First-principles data

Li7Mg2 (space group P-3m1)
functional: DFT-r2SCAN
net magnetic moment: 0.0 μB per atom